compound  symmetry  case  theory  remark  result
La6NiSn2 (111) surface  Fm-3m  17.6 Å thick film  r2SCAN  -  mean distance to the nearest neighbour 2.868 Å; distance between the film's outermost nuclei 14.87 Å; shortest distance between two atoms 2.617 Å
MnNi4Ge (100) surface  C2/m  15.0 Å thick film  r2SCAN  -  mean distance to the nearest neighbour 2.470 Å; distance between the film's outermost nuclei 13.85 Å; shortest distance between two atoms 2.431 Å
YLuO3 (11-20) surface  R3c  5.7 Å thick film  HSE06  -  mean distance to the nearest neighbour 2.174 Å; distance between the film's outermost nuclei 4.598 Å; shortest distance between two atoms 2.102 Å
Cu5In (100) surface  Cmmm  5.7 Å thick film  r2SCAN  -  mean distance to the nearest neighbour 2.513 Å; distance between the film's outermost nuclei 4.310 Å; shortest distance between two atoms 2.414 Å
Mg5Pt6In (001) surface  Immm  6.3 Å thick film  r2SCAN  -  mean distance to the nearest neighbour 2.692 Å; distance between the film's outermost nuclei 4.604 Å; shortest distance between two atoms 2.610 Å
SrMgAu  Pnma  (001) surface, 13.4 Å film  r2SCAN  -  mean distance to the nearest neighbour 2.912 Å; distance between the film's outermost nuclei 12.44 Å; shortest distance between two atoms 2.710 Å
AgInTe2  Pna21  (010) surface, 4.5 Å film  HSE06  -  mean distance to the nearest neighbour 2.705 Å; distance between the film's outermost nuclei 3.249 Å; shortest distance between two atoms 2.679 Å
Ru3CoAl4  -  slab model of the (100) surface, ~8 Å thick ({110} of the parent cubic lattice), outermost Al replaced by Cu  PBEsol  -  mean distance to the nearest neighbour 2.488 Å; height between the outermost atoms 6.551 Å; distance from a replaced site to the nearest atom of the rest of the film 2.476 Å
Rb2NaHgF6 (100) surface  I4/m  12.3 Å thick film  r2SCAN  -  mean distance to the nearest neighbour 2.257 Å; distance between the film's outermost nuclei 11.58 Å; shortest distance between two atoms 2.040 Å
Zr2Ru3PdSi3  Amm2  (010) surface, 21.7 Å film  r2SCAN  -  mean distance to the nearest neighbour 2.500 Å; distance between the film's outermost nuclei 20.37 Å; shortest distance between two atoms 2.341 Å
YbMn2Ge2 (100) surface  I4/mmm  5.8 Å thick film  PBEsol  -  mean distance to the nearest neighbour 2.497 Å; distance between the film's outermost nuclei 4.034 Å; shortest distance between two atoms 2.356 Å
MoCS (010) surface  Cmc21  15.1 Å thick film  PBEsol  -  mean distance to the nearest neighbour 1.865 Å; distance between the film's outermost nuclei 13.99 Å; shortest distance between two atoms 1.682 Å
RhNi3 (0001) surface  P63/mmc  8.2 Å thick film  r2SCAN  -  mean distance to the nearest neighbour 2.489 Å; distance between the film's outermost nuclei 6.139 Å; shortest distance between two atoms 2.482 Å
InPS2Se2 (100) surface  C2  8.8 Å thick film  PBEsol  -  mean distance to the nearest neighbour 2.181 Å; distance between the film's outermost nuclei 8.516 Å; shortest distance between two atoms 2.043 Å
TlCNS (010) surface  Pbcm  16.7 Å thick film  r2SCAN  -  mean distance to the nearest neighbour 1.731 Å; distance between the film's outermost nuclei 15.54 Å; shortest distance between two atoms 1.181 Å
LiBiF4 (101) surface  I41/a  14.3 Å thick film  HSE06  -  mean distance to the nearest neighbour 1.969 Å; distance between the film's outermost nuclei 13.20 Å; shortest distance between two atoms 1.796 Å
BaCa2Br6 (11-20) surface  P-31m  11.0 Å thick film  HSE06  -  mean distance to the nearest neighbour 2.894 Å; distance between the film's outermost nuclei 10.18 Å; shortest distance between two atoms 2.799 Å
Mg6RhBi2  P-62m  (10-10) surface, 21.1 Å film  r2SCAN  -  mean distance to the nearest neighbour 2.788 Å; distance between the film's outermost nuclei 18.95 Å; shortest distance between two atoms 2.605 Å
LaYAsSb (11-20) surface  R3m  4.3 Å thick film  r2SCAN  -  mean distance to the nearest neighbour 2.827 Å; distance between the film's outermost nuclei 2.688 Å; shortest distance between two atoms 2.731 Å
Ba2MgP2  Cmc21  (100) surface, 4.4 Å film  HSE06  -  mean distance to the nearest neighbour 2.709 Å; distance between the film's outermost nuclei 6.331 Å; shortest distance between two atoms 2.483 Å
ZrB12 (001) surface  Fm-3m  11.0 Å thick film  r2SCAN  -  mean distance to the nearest neighbour 1.747 Å; distance between the film's outermost nuclei 9.727 Å; shortest distance between two atoms 1.640 Å
YPd2Sb  -  slab model of the (11-20) surface, film thickness ~11 Å, plane indexed on the ordered lattice, Ag replacing the outermost Pd atoms  PBEsol  -  mean distance to the nearest neighbour 2.766 Å; height between the outermost atoms 9.754 Å; distance from a replaced site to the nearest atom of the rest of the film 2.882 Å
Ti4Fe (100) surface  I4/m  10.6 Å thick film  r2SCAN  -  mean distance to the nearest neighbour 2.484 Å; distance between the film's outermost nuclei 9.618 Å; shortest distance between two atoms 2.390 Å
BaSe2S (100) surface  P-421m  7.1 Å thick film  HSE06  -  mean distance to the nearest neighbour 2.470 Å; distance between the film's outermost nuclei 6.360 Å; shortest distance between two atoms 2.198 Å
CaVGe3  P63/mmc  (10-10) surface, 10.6 Å film  r2SCAN  -  mean distance to the nearest neighbour 2.625 Å; distance between the film's outermost nuclei 9.589 Å; shortest distance between two atoms 2.517 Å
Ni8Sb (101) surface  I4/mmm  12.9 Å thick film  PBEsol  -  mean distance to the nearest neighbour 2.395 Å; distance between the film's outermost nuclei 11.50 Å; shortest distance between two atoms 2.335 Å
Sc2Ni6Si  -  slab model of the (100) surface, film thickness ~8 Å, plane indexed on the ordered lattice, Co replacing the outermost Ni atoms  PBEsol  -  mean distance to the nearest neighbour 2.345 Å; height between the outermost atoms 6.580 Å; distance from a replaced site to the nearest atom of the rest of the film 2.232 Å
BiSb3S2Te4  Pm  two-dimensional crystal, 1 layer thick  HSE06+D3  -  mean distance to the nearest neighbour 2.777 Å; height between the outermost atoms 7.419 Å; lattice constant a 4.146 Å; lattice constant b 7.356 Å
Ta2MoGa2 (100) surface  P4/mbm  13.4 Å thick film  r2SCAN  -  mean distance to the nearest neighbour 2.571 Å; distance between the film's outermost nuclei 12.51 Å; shortest distance between two atoms 2.449 Å
Cs2AgAuF6  I4/mmm  -  HSE06  doubtful: two programs disagree under PBEsol  mean distance to the nearest neighbour 2.261 Å; mean distance from F to its nearest neighbour 2.010 Å
Ru3PtAl4  R-3m  (11-20) surface, 8.4 Å film  r2SCAN  -  mean distance to the nearest neighbour 2.541 Å; distance between the film's outermost nuclei 6.388 Å; shortest distance between two atoms 2.509 Å
YIrSi (010) surface  Pnma  6.3 Å thick film  r2SCAN  -  mean distance to the nearest neighbour 2.552 Å; distance between the film's outermost nuclei 4.533 Å; shortest distance between two atoms 2.354 Å